First-principles data

| crystal | functional | remark | result |
|---|---|---|---|
| I4/mmm In(101) on P-3c1 Mg4Ta2O9(0001) | r2SCAN+rVV10 | this method failed a lab check: work of separation | ideal work of separation (W_sep) 0.611 J m-2 |
| Pnma PrScO3(100) on F-43m GaAs(110) | r2SCAN+rVV10 | - | ideal work of separation (W_sep) 1.40 J m-2; minimum distance across the interface d_min 1.91 Å; interface dipole barrier -1.32 eV |
| CuAlO2(01−12)/Ni(111) interface | r2SCAN+rVV10 | this method failed a lab check: a work of adhesion's change between two substrates | separation work 1.47 J m-2; work of adhesion (capped at twice the metal surface energy) 1.47 J m-2; Young–Dupré contact angle 114 deg |
| CaF2(111)/Ir(001) interface | r2SCAN+rVV10 | this method failed a lab check: a work of adhesion's change between two substrates | separation work 0.520 J m-2; work of adhesion (capped at twice the metal surface energy) 0.521 J m-2; Young–Dupré contact angle 149 deg |
| orthorhombic BiTi8O7(010) deposited on orthorhombic PbBr2(001) | r2SCAN+rVV10 | this method failed a lab check: work of separation | ideal work of separation (W_sep) 0.806 J m-2 |
| orthorhombic YF3(101) deposited on hexagonal MgTe(10-10) | r2SCAN+rVV10 | - | ideal work of separation (W_sep) 0.577 J m-2; minimum distance across the interface d_min 1.95 Å; interface dipole barrier -1.40 eV |
| cubic Li2S(110) deposited on tetragonal Bi2O2Se(103) | r2SCAN+rVV10 | - | ideal work of separation (W_sep) 0.705 J m-2; minimum distance across the interface d_min 1.89 Å; interface dipole barrier -0.0843 eV |
| Fm-3m BaTe(100) on I4/mmm Ba4As2O(001), fit 2 | r2SCAN+rVV10 | - | ideal work of separation (W_sep) 0.359 J m-2; minimum distance across the interface d_min 3.45 Å; interface dipole barrier 0.528 eV |
| rhombohedral KLuS2(0001) deposited on fluorite ThO2(111) | r2SCAN+rVV10 | - | ideal work of separation (W_sep) 0.228 J m-2; minimum distance across the interface d_min 2.86 Å; interface dipole barrier -0.140 eV |
| α-MoB(001) deposited on cubic KCl(100), fit 2 | r2SCAN+rVV10 | this method failed a lab check: work of separation | ideal work of separation (W_sep) 0.361 J m-2 |
| fcc Au(111) deposited on tetragonal LiOH(001) | r2SCAN+rVV10 | this method failed a lab check: work of separation | ideal work of separation (W_sep) 0.394 J m-2 |
| V2C(110)/CoAl(110) interface | r2SCAN+rVV10 | - | separation work 4.19 J m-2; work of adhesion (capped at twice the metal surface energy) 4.19 J m-2; Young–Dupré contact angle 55.5 deg; film–substrate separation 1.59 Å |